compound; symmetry; system; theory; remark; result
bulk GaP (F-43m) in which O substitutes for 6.25% of the P (N_O = 1.5×10²¹ cm⁻³); -; neutral dopants on a regular lattice, r2SCAN cell of the dopant-free crystal, SOC off; HSE06 on r2SCAN geometries; not checked against measurements; "shift on doping of the lowest level into which the conduction band edge splits (minority spin) -0.788 eV; spectral weight of the lowest level into which the conduction band edge splits (minority spin) 10 %; shift on doping of the second-lowest level into which the conduction band edge splits (minority spin) 0.115 eV; spectral weight of the second-lowest level into which the conduction band edge splits (minority spin) 82 %"
In2O3 (Ia-3) doped with bismuth to 4.8×10²⁰ cm⁻³ (1.56% of the indium sites); -; neutral impurity under periodic boundary conditions, site surrounded by 6 O, site-symmetry group -3, cell held at the undoped r2SCAN lattice, without spin-orbit coupling; r2SCAN; "not checked against measurements; another form is close in energy, and other methods may prefer it"; "shift of the valence band edge on doping (aligned at the host's cores) -0.013 eV; spectral weight kept by the valence band edge 99 %; share of the valence band edge on Bi 0.1 %"
HfZrO4; Pc, No. 7; C_O–Y_Zr complex, orthorhombic (polar), (001) planes occupied alternately by Hf and Zr, defect charge +1, O site with CN = 3, C1 local symmetry; RPBE at r2SCAN's lattice; -; mean distance from C to 2 O neighbours (for the defect's C) 1.502 Å
Cl-terminated m-HfO2(-111) (9.2 Cl nm⁻²); -; ligand transfer Cl* + Htfac → tfac* + HCl (tfac = trifluoroacetylacetonate), which hands tfac to a top Hf atom (originally bonded to 4 O and 3 Cl), surface unit cell of 1.31 nm²; r2SCAN+rVV10; "a far lower form of the product probably exists; includes the strain of a crowded layer"; length of the new O-Hf bond in the product 2.13 Å
antipolar Pbca phase of Hf0.5Zr0.5O2 with La substituted on 12.5% of the cation sites and 3.12% of the O sites vacant for charge compensation; -; 0% biaxial strain relative to the polar phase's (111) plane, lowest-energy orientation for this phase, one Hf14Zr14La4O62 SQS cell; r2SCAN+rVV10; -; "effective coordination number of La 7.0; mean bond length of La 2.425 Å; effective coordination number of Hf 6.6; mean bond length of Hf 2.131 Å; effective coordination number of Zr 6.5; mean bond length of Zr 2.142 Å"
4H-SiC; P6_3mc, No. 186; point defect Gd_C, 4H, C(k) site, q = +2, 1 unpaired electron, off-center Gd, phonon-carrier scattering neglected, directionally averaged; PBEsol (partly with r2SCAN force constants) + T-matrix and Boltzmann transport; "the same calculation in r2SCAN missed its lab check on dopants that give free carriers; the defect's scattering is probably a little low; leaves out scattering by the defect's spin or reorientation; may not be converged in the phonon mesh; from a small supercell, whose images affect the defect strongly; rough, as its distortion may be an artifact of one k-point"; "threshold defect concentration (lowering the lattice thermal conductivity at 300 K by 10%) 7.9e+17 cm⁻³; threshold defect concentration (lowering the lattice thermal conductivity at 300 K by 50%) 1.2e+19 cm⁻³"
orthorhombic Pca2_1 HfO2:Sr (3.12% of cation sites) with compensating vacancies on 1.56% and additional uncompensated vacancies on 1.56% of the O sites; -; no applied stress, one SQS realization with cell contents Hf31SrO62; PBEsol; not checked against measurements; "Hill bulk modulus 206 GPa; Hill shear modulus 103 GPa"
clean β-Si3N4(0001) surface; -; "surface Si atom (bonded to 3 N, and to F of the adsorbate; 0.2 Å below the adsorbate-free surface's top heavy atom; one of 2 alike) beside reacted CHF3 (split into CHF (on N) and 2 × F (on Si)), coverage 0.67 × 10¹⁴ cm⁻²"; PBEsol ΔSCF on r2SCAN+rVV10 geometries; "its lab check passed, but had no case like this; the surface is metastable, as it has a lower form; other products may be lower"; "core-level Si 2p3/2 binding energy (from the vacuum level of the adsorbate-free surface, calibrated to one measured line) 106.73 eV; core-level Si 2p3/2 binding-energy shift (relative to the substrate's own line) 0.00 eV"
aqueous cleavage of the Si-C bond of SiF3-CH2SiH3 (a cluster model of SiC or SiCO) by water (helped by ethylenediamine); -; with 3 extra explicit water molecules and 1 M etchant, via an associative route; LC-ωPBE-D3(BJ)/SMD//B3LYP-D4; this method missed its lab check; "Gibbs energy of the reactant complex relative to the separated reactants (25 °C) 26.0 kJ/mol; Gibbs energy of the first transition state relative to the separated reactants (Si-O forms and H transfer, 25 °C) 32.4 kJ/mol; Gibbs energy of the first intermediate relative to the separated reactants (adduct, 25 °C) -31.9 kJ/mol; Gibbs energy of the second transition state relative to the separated reactants (Si-O forms and H transfer, 25 °C) 10.4 kJ/mol; Gibbs energy of the second intermediate relative to the separated reactants (adduct, 25 °C) 0.1 kJ/mol; Gibbs energy of the third transition state relative to the separated reactants (Si-C breaks and H transfer, 25 °C) 110.0 kJ/mol"
gaseous IrFCl3; -; name: trichlorofluoroiridium; G0W0@ωB97X-D3(BJ)//ωB97X-D3(BJ); not checked against measurements; "binding energy of occupied level 19 (counted from the highest, with levels of like energy grouped) 15.0 eV; binding energy of occupied level 20 (counted from the highest, with levels of like energy grouped) 15.7 eV; binding energy of occupied level 21 (counted from the highest, with levels of like energy grouped) 15.8 eV; binding energy of occupied level 22 (counted from the highest, with levels of like energy grouped) 16.2 eV; binding energy of occupied level 23 (counted from the highest, with levels of like energy grouped) 16.3 eV; binding energy of occupied level 24 (counted from the highest, with levels of like energy grouped) 16.9 eV"
isolated Mn adatom on the bare MgO(100) surface; -; -; r2SCAN+rVV10; this method missed its lab check on barriers; hopping diffusion barrier in the easiest direction 0.529 eV
adsorbate-free Ge(001)-(2x1); -; band of the antisymmetric deformation of CH3 bonded to Si (2 modes per cell) at the reacting site after the step SiH3CH3(g) → SiH2CH3* + H* (at the two atoms of one dimer (bare Ge and bare Ge)), 2.6 nm² supercell; r2SCAN+rVV10; "not checked against measurements; the product may have lower forms"; infrared intensity (per cell, field normal to the surface) 4.1 km/mol
Si0.5Ge0.5(100) surface with OH bound to the Si atom and H to the Ge atom of each dimer, on alternating sides of the row; -; "Zn atom (in C2H5Zn; bonded to C, and to O and Ge of the surface) of reacted ZnEt2 (split into C2H5Zn (on Ge and O) and C2H5 (on Si)), coverage 0.82 × 10¹⁴ cm⁻²"; PBEsol ΔSCF on r2SCAN+rVV10 geometries; "not checked against measurements; one random arrangement of the alloy; other products may be lower"; core-level Zn 2p3/2 binding-energy shift (relative to Zn bonded to 2 C in gaseous ZnEt2) -2.03 eV
reactant complex for gas-phase oxidative addition of Cl2 to RhCl3 to give RhCl5; -; singlet state; PBE0-D3(BJ)//ωB97X-D3(BJ); "not checked against measurements; a ground state's spin is unsure"; enthalpy at 298 K relative to the separated reactants -42.4 kJ/mol
CF_ads → C_ads + F_ads on Ru(0001) (O precoverage = 3.9 nm⁻²); -; 1.02 nm² surface supercell; optB88-vdW//rev-vdW-DF2; the same calculation in rev-vdW-DF2 missed its lab check on clean surfaces' barriers; "activation barrier from the adsorbed reactant 1.13 eV; reverse activation barrier from the separately adsorbed products 1.28 eV; energy of the transition state less that on the clean surface, both relative to the gas 0.79 eV"
baddeleyite (ZrO2); -; Sc_Zr–v_O complex, lowest-energy structure taken separately for each charge; r2SCAN; "the supercell may bias an open shell's anisotropy; not checked against measurements"; "slope of the formation energy with tensile biaxial strain in the (001) plane (charge 0) 28 meV/%; slope of the formation energy with tensile strain under uniaxial stress along [100] (charge 0) -8 meV/%"
bare Si(100) p(2×2) surface with tilted dimers; -; "C atom (bonded to 2 H, N and C; C-N 1.50 Å, C-C 1.52 Å; one of 2 alike) of intact adsorbed Hf(NEtMe)4, coverage 0.42 × 10¹⁴ cm⁻²"; HSE06 ΔSCF on r2SCAN+rVV10 geometries; its lab check passed, but had no case like this; core-level C 1s binding energy (from the vacuum level of the adsorbate-free surface, calibrated to one measured line) 290.93 eV
amorphous In-Ga-Zn oxide (In:Ga:Zn = 5:1:6); -; O atom (neighbours Zn at 1.94 Å (which has 4 O), Zn at 2.08 Å (5 O), In at 2.12 Å (6 O)), defect-free, quenched sample 7; r2SCAN ΔSCF; "not checked against measurements; a learned potential made the glass"; core-level O 1s binding-energy shift (relative to its element's mean in the defect-free film) -0.52 eV
the reaction SiH2I2* → SiH2I* + I* on Ni/Si-terminated NiSi(111) precovered with 1.9 acac per nm²; -; 1.54 nm² cell, acac: acetylacetonate; harmonic transition-state theory on RPBE//rev-vdW-DF2; no saddle was found on the path; log10 of the backward rate constant in s⁻¹ (300 °C, per site at unit coverages) 1.9
SiO2(101) (α-cristobalite, 4.9 single silanols/nm²); -; "band of the scissor of CH2 bonded to two C (mixed with the bend of CH bonded to two C and Ir; C-C stretch of CH bonded to two C and Ir; 5 modes per cell) at the reacting site after the step O-H* + Ir(EtCp)(cod) → O-Ir(cod)* + EtCpH (cod = 1,5-cyclooctadiene), 1.6 nm² supercell"; r2SCAN+rVV10; "such values missed their lab check in r2SCAN+rVV10; the product may have lower forms"; "harmonic wavenumber (intensity-weighted mean) 1473 cm-1; harmonic wavenumber with D in place of H 1155 cm-1"
I/Rh(100) with 10.5 I atoms nm⁻² adsorbed on the originally clean surface; -; removal of one surface atom as RhI4(g), surface unit cell of 1.15 nm²; RPBE//r2SCAN+rVV10; "not checked against measurements; a rebuilt layer, which a real surface needn't reach; an upper bound; r2SCAN+rVV10's magnetism here may be an artefact"; removal energy (at the easiest site found, with any ligands taken from the surface) 0.58 eV
gaseous Al(NH2); -; name: amidoaluminium; G0W0@ωB97X-D3(BJ)//ωB97X-D3(BJ); -; binding energy of occupied level 1 (counted from the highest, with levels of like energy grouped) 8.5 eV
hydroxylated α-Al2O3(0001) with a bridging OH density of 15.3 nm⁻²; -; "band of the wag of CH2 bonded to C and Zn (mixed with the rock of CH3 bonded to C; one mode per cell) at the reacting site after the step O-SiMe3* + ZnEt2 → O-ZnEt* + SiMe3Et (earlier: SiMe3(NMe2) binds at O-H and loses NMe2 as HNMe2), 1.4 nm² supercell"; PBEsol; "not checked against measurements; another conformer than in r2SCAN+rVV10; the product may have lower forms"; infrared intensity (per cell, field normal to the surface) 0.0 km/mol
gaseous Mg(NMe2)2; -; name: bis(dimethylamido)magnesium; G0W0@ωB97X-D3(BJ)//ωB97X-D3(BJ); -; binding energy of occupied level 1 (counted from the highest, with levels of like energy grouped) 7.8 eV
pristine (111) facet of Ni; -; ordered monolayer of the carboxylic acid C11H5F17O2 (R-COOH → RCOO* + ½ H2, R = 1H,1H,2H,2H-perfluorodecyl), areal density 3.21 nm⁻², 1-molecule supercell; BEEF-vdW on rev-vdW-DF2 geometries; "this kind of calculation missed its lab check; such changes were mostly too negative"; change in work function on coating 0.72 eV
H-free amorphous silicon oxycarbide with 9 at.% C (Si42C10O64 model); -; reaction Si-C + H2S → Si-SH + H-C of one molecule with one Si-C bond, r(Si–C) = 1.97 Å, one bond chosen for a low product energy, attacked SiO_3C_1, leaving CSi_4, angles to the bond 100°, 110°, 111°; rev-vdW-DF2 on r2SCAN+rVV10 geometries; "the same calculation in r2SCAN+rVV10 missed its lab check on reaction energies; the glass is a bond-switching model"; reaction energy (from the free gas and the empty glass, negative if favourable) -1.83 eV
C-type Sc2O3; -; point defect Mn_i, at the lowest point of the migration energy curve; r2SCAN; "a rival form or path lies close; not checked against measurements"; "relaxation volume (charge +3, Fermi level at the valence band top) 9.9 Å³; relaxation volume (charge +3, Fermi level at the conduction band bottom) 13.9 Å³"
reaction Ni(EtCp)2(g) + Al(CH3)3(g) → NiAl(s) + 2 cyclo[C(CHCH3)CHCHCHCH](g) + 3/2 C2H4(g) + 5/2 H2(g); -; -; optB88-vdW//rev-vdW-DF2; this method missed its lab check, putting depositions too far uphill; "electronic reaction energy 1.71 eV; reaction free energy with each gas at 1 bar (200 °C) -1.14 eV; reaction free energy with each gas at 1 bar (300 °C) -1.62 eV; reaction free energy with each gas at 1 bar (400 °C) -2.11 eV"
otherwise clean Si0.75Ge0.25(001)-2×1; -; band of the Si-Cl stretch of Cl bonded to Si (one mode per cell) at the reacting site before the step Cl* + H* → HCl(g) (at the two atoms of one dimer (Si-Cl and Si-H)), 2.4 nm² supercell; r2SCAN+rVV10; -; "mean length of the stretching bonds 2.077 Å; Cartesian force constant between the bond's two atoms (along the bond) 13.5 eV/Å²"
reaction Ni(CH2CHCH2)(Cp)* → Ni(CH2CHCH2)* + (Cp)* on Ni-terminated δ-Ni2Si(100) (axes b < a < c) precovered with 7.6 H per nm²; -; 1.05 nm² surface supercell; optB88-vdW//rev-vdW-DF2; "the same calculation in rev-vdW-DF2 missed its lab check on clean surfaces' barriers; the layer rearranges into a higher form than its reference, and a lower one may exist; it binds differently on the clean surface"; energy of the transition state less that on the clean surface, both relative to the gas 1.07 eV
LaF3(0001) slab; -; ligand transfer F* + TaCl5 → Cl* + TaFCl4, which hands Cl to a top La atom (originally bonded to 9 F), surface unit cell of 1.33 nm²; HSE06-D3(BJ)//r2SCAN+rVV10; "not checked against measurements; other bonds change too"; "adsorption energy before reaction (negative if bound) -2.04 eV; reaction energy (from the separated reactants to the separated products) -0.49 eV; reaction energy (from the separated reactants to the adsorbed products, before desorption) -2.59 eV; desorption energy of the gaseous product 2.10 eV"
AlAs(110) surface without adsorbates; -; neutral O atom on As's site, surface cell area 1.36 nm²; r2SCAN+rVV10; "this method missed its lab check; includes a rearrangement of the surface; the dopant has lost some of that site's bonds"; "segregation energy from the sixth atomic layer to the top atomic layer (negative if favourable) -1.12 eV; segregation energy from the sixth atomic layer to the second atomic layer (negative if favourable) -0.67 eV; segregation energy from the sixth atomic layer to the third atomic layer (negative if favourable) 0.00 eV; segregation energy from the sixth atomic layer to the fourth atomic layer (negative if favourable) 0.01 eV"